Simulation summary

Within DFT (LDA), a neutral yttrium-on-gallium antisite defect (Y_{Ga}) (site 1 of 3) in Ga3Y4Mg (P4/mmm) (32-atom cell, μ_i = μ_i(pure element)) (remark: doubtful: it includes the strain energy of another functional's geometry) is found to have an E_form of 2.03 eV.